First-principles data

AuRu2O3F6 (Cm) was studied in r2SCAN shifted to the HSE06 gap, where its static refractive index n(0) equals 2.53, its high-frequency dielectric constant ε$_{∞}$ equals 6.42, its refractive index at a wavelength of 589 nm equals 3.39, its long-wavelength birefringence equals 0.410, its double refraction for 589 nm light equals 0.979 and its direct absorption onset at α = 1 μm⁻¹ equals 2.12 eV.
Within r2SCAN+rVV10, TlAgTe$_{3}$ (thallium silver telluride) (C2/c) is found to have an electron DOS effective mass of 1.4 mₑ, a conduction-band effective DOS at room temperature of 4.3e+19 per cm³, an energy of the next conduction band above the lowest one of 0.00 eV, a valence-band hole effective mass of 0.37 mₑ, an effective hole mass for density of states calculations of 0.75 mₑ and a N$_{v}$ at room temperature of 1.6e+19 per cm³.
Within r2SCAN+rVV10, NiPtTe3 (R-3m) is found to have an average volume of nickel atoms by Bader partitioning of 12.9 Å³, an average volume of platinum atoms by Bader partitioning of 20.5 Å³ and an average volume of tellurium atoms by Bader partitioning of 27.1 Å³.
Within r2SCAN + SOC, K$_{2}$AsTe$_{2}$ (Pnma) is found to have a spin splitting of the valence band of 0.00 meV, a valence-band spin-splitting coefficient α of 0.00 eV Å, a spin splitting of the conduction band of 0.00 meV and a conduction band spin splitting parameter α$_{c}$ of 0.00 eV Å.
CaNi (Pnma) was studied in r2SCAN, where its electric field gradient V$_{zz}$ at Ca equals -2.62 ×10²¹ V/m², its quadrupole asymmetry parameter for calcium equals 0.19, its unsigned quadrupole coupling constant (QCC) of Ca equals 2.58 MHz, its frequency of the uppermost Ca NQR line equals 0.552 MHz, its electric field gradient V$_{zz}$ at Ni equals 2.51 ×10²¹ V/m² and its quadrupole asymmetry parameter for nickel equals 0.11.
Within r2SCAN, Sc$_{2}$Mo$_{4}$Al$_{3}$C$_{3}$ (scandium molybdenum aluminum carbide) (Cmcm) is found to have an unsigned quadrupole coupling constant (QCC) of Mo of 1.23 MHz and a frequency of the uppermost Mo NQR line of 0.332 MHz.
Mg$_{6}$ZnGa$_{2}$ intermetallic (C2/m) was studied in r2SCAN, where its 44 component of the elastic stiffness tensor in Voigt notation equals 22.2 GPa, its 55 component of the elastic stiffness tensor in Voigt notation equals 13.8 GPa, its 66 component of the elastic stiffness tensor in Voigt notation equals 25.0 GPa, its 15 component of the elastic stiffness tensor in Voigt notation equals 10.9 GPa, its 25 component of the elastic stiffness tensor in Voigt notation equals -9.5 GPa and its 35 component of the elastic stiffness tensor in Voigt notation equals -5.6 GPa.
Within r2SCAN, Ni$_{5}$Ir intermetallic (Cmmm) is found to have a bare intraband plasma frequency ħω_p of 5.50 eV, a smallest principal value of unscreened ħω_p of 4.99 eV, a plasmonic FOM (−Re ε/Im ε) at 633 nm of 0.55, a solar absorptivity of the opaque material of 27 %, a visible transmittance T$_{vis}$ at a film thickness of 10 nm of 16 % and a width of the hyperbolic region of 0.00 eV.
DyRhSn intermetallic (P$\bar{6}$2m) was studied in r2SCAN (remark: metallic, and in good metals electrons carry most of the heat), where its Pugh ratio (K/G) equals 2.64, its P-wave velocity V$_{P}$ equals 4.17 km/s, its v$_{t}$ equals 2.09 km/s, its average speed of sound equals 2.35 km/s, its Θ$_{D}$ equals 254 K and its minimum lattice thermal conductivity κ$_{min}$ equals 0.62 W m⁻¹ K⁻¹.
Within r2SCAN, CaCuAuGe$_{2}$ (calcium copper gold germanide) (I$\bar{4}$m2) is found to have a heat of formation of -0.43 eV per atom.
ZrTaIr$_{6}$ intermetallic (P4/mmm) was studied in r2SCAN, where its real part of the dielectric function at 633 nm equals 13 and its imaginary part of the relative permittivity at 633 nm equals 19.
Fe$_{2}$Cu$_{2}$Al$_{3}$ intermetallic (Cmmm) was studied in r2SCAN, where its volume equals 12.8 Å³ per atom.
Within r2SCAN, Ba3CaCuSi6O17 (Ama2) is found to have a μ$_{0M}$ of 0.028 T.
KUO(PO4) (C2/c) was studied in r2SCAN+U, where its m$_{e}$* equals 6.90 mₑ.
C$_{12}$H$_{10}$Cl$_{2}$NNaO$_{5}$ (P$\bar{1}$) was studied in r2SCAN+rVV10, where its H 1s PDOS per atom integrated over occupied states equals 0.5, its centroid of the occupied H 1s PDOS (E$_{VBM}$ = 0) equals -6.72 eV, its Cl 3p PDOS per atom integrated over occupied states equals 5.1 and its centroid of the occupied Cl 3p PDOS (E$_{VBM}$ = 0) equals -3.91 eV.
Within r2SCAN, FeIr$_{3}$ intermetallic (Pmmm) is found to have a Fe 3d PDOS at E$_{F}$ (states/eV/Fe atom) of 0.86 and an Ir 5d PDOS at E$_{F}$ (states/eV/Ir atom) of 0.79.
Sc6Mg2ON (Fm-3m) was studied in r2SCAN, where its Sc–N nearest-neighbor distance equals 2.23 angstrom, its Sc–O nearest-neighbor distance equals 2.27 angstrom and its Sc–Mg nearest-neighbor distance equals 3.18 angstrom.
SrAl$_{2}$Se$_{4}$O$_{12}$ (P$\bar{1}$) was studied in r2SCAN + SOC, where its spin splitting of the valence band equals 0.00 meV, its valence-band spin-splitting coefficient α equals 0.00 eV Å, its spin splitting of the conduction band equals 0.00 meV and its conduction band spin splitting parameter α$_{c}$ equals 0.00 eV Å.
Within r2SCAN, Pd$_{4}$Cu$_{3}$Sb$_{2}$ (palladium copper antimonide) (C2/m) is found to have a volume of 15.2 Å³ per atom.
Within r2SCAN+rVV10 shifted to the HSE06 gap, NaPbYCl$_{6}$ (sodium lead yttrium chloride) (P$\bar{3}$1c) is found to have a static refractive index n(0) of 1.83, a high-frequency dielectric constant ε$_{∞}$ of 3.35, a refractive index at a wavelength of 589 nm of 1.87, a long-wavelength birefringence of 0.017, a double refraction for 589 nm light of 0.017 and a V$_{d}$ of 27.
Sc$_{6}$MoSb$_{2}$ (scandium molybdenum antimonide) (P$\bar{6}$2m) was studied in r2SCAN, where its bare intraband plasma frequency ħω_p equals 1.22 eV, its smallest principal value of unscreened ħω_p equals 1.02 eV, its lowest plasmon energy equals 14.69 eV, its plasmonic FOM (−Re ε/Im ε) at 633 nm equals 0.09, its solar absorptivity of the opaque material equals 48 % and its visible transmittance T$_{vis}$ at a film thickness of 10 nm equals 31 %.
Rh$_{2}$BaAsP (I4mm) was studied in r2SCAN, where its real part of the dielectric function at 633 nm equals 3.6 and its imaginary part of the relative permittivity at 633 nm equals 8.8.
Within r2SCAN+rVV10, ordered CaBr$_{0.5}$Cl$_{1.5}$ (C2/m) is found to have a m$_{e}$* of 0.92 mₑ.
Sc$_{3}$Pd$_{4}$In$_{2}$ intermetallic (P$\bar{3}$m1) was studied in r2SCAN, where its volume equals 18.0 Å³ per atom.
ordered BaSe$_{1.5}$S$_{0.5}$ (P1) was studied in r2SCAN+rVV10, where its 24 component of the elastic stiffness tensor in Voigt notation equals -1.4 GPa, its 25 component of the elastic stiffness tensor in Voigt notation equals -0.8 GPa, its 26 component of the elastic stiffness tensor in Voigt notation equals 3.0 GPa, its 34 component of the elastic stiffness tensor in Voigt notation equals -1.1 GPa, its 35 component of the elastic stiffness tensor in Voigt notation equals 0.3 GPa and its 36 component of the elastic stiffness tensor in Voigt notation equals -1.2 GPa.
Within r2SCAN+rVV10, Ba2AgAs (R-3m) is found to have a 11 component of the elastic stiffness tensor in Voigt notation of 45.3 GPa, a 12 component of the elastic stiffness tensor in Voigt notation of 14.1 GPa, a 13 component of the elastic stiffness tensor in Voigt notation of 17.7 GPa, a 33 component of the elastic stiffness tensor in Voigt notation of 26.9 GPa, a 44 component of the elastic stiffness tensor in Voigt notation of 17.1 GPa and a 14 component of the elastic stiffness tensor in Voigt notation of 7.3 GPa.
KNa2IrO4 (I-4) was studied in HSE06, where its theoretical bandgap energy equals 1.45 eV.
Within r2SCAN+rVV10, C$_{28}$H$_{34}$CoN$_{4}$O$_{12}$ (P$\bar{1}$) is found to have a μ$_{0M}$ of 0.049 T.
Within r2SCAN+rVV10 shifted to the HSE06 gap, C$_{14}$H$_{18}$Cl$_{2}$N$_{2}$O$_{2}$Pd (P2$_{1}$/c) is found to have a static refractive index n(0) of 1.81, a high-frequency dielectric constant ε$_{∞}$ of 3.28, a refractive index at a wavelength of 589 nm of 1.87, a long-wavelength birefringence of 0.248, a double refraction for 589 nm light of 0.297 and a V$_{d}$ of 18.
Within r2SCAN, Y$_{3}$Ni$_{2}$Ge$_{2}$ (yttrium nickel germanide) (Immm) is found to have a first-neighbor distance r(Ni–Ni) of 2.28 angstrom, a Ni–Ge nearest-neighbor distance of 2.41 angstrom and an Y–Ni nearest-neighbor distance of 2.79 angstrom.
Within r2SCAN, Sr$_{3}$AuIn intermetallic (C2/m) (remark: metallic, and in good metals electrons carry most of the heat) is found to have a Pugh ratio (K/G) of 2.21, a P-wave velocity V$_{P}$ of 2.83 km/s, a v$_{t}$ of 1.50 km/s, an average speed of sound of 1.68 km/s, a Θ$_{D}$ of 150 K and a minimum lattice thermal conductivity κ$_{min}$ of 0.29 W m⁻¹ K⁻¹.
Within r2SCAN+U, CaU$_{3}$Ti$_{8}$O$_{24}$ (calcium uranium titanium oxide) (P$\bar{1}$) is found to have a net magnetization of 0.11 μB per atom.